r2SCAN+rVV10 predicts that Ag2HfSiO5 (Pna21) has a ΔEf of -2.3 eV/atom.